formula & symmetry & functional & result \\
\hline
Mn2Au3Al & Cmmm & r2SCAN meta-GGA & largest sphere-integrated spin magnetisation 4.22 μB \\
La3Mg3PtIn2 & P-62m & r2SCAN meta-GGA & reflectivity at 450 nm 54 %; reflectivity at 550 nm 60 %; reflectivity at 633 nm 55 %; reflectivity at 650 nm 54 % \\
YAu4 & I4/m & r2SCAN meta-GGA & Re(ε) at 633 nm -6.4; ε″(633 nm) 19 \\
TiNb2Pd & P4mm & r2SCAN meta-GGA & mean atomic volume 16.9 Å3/atom \\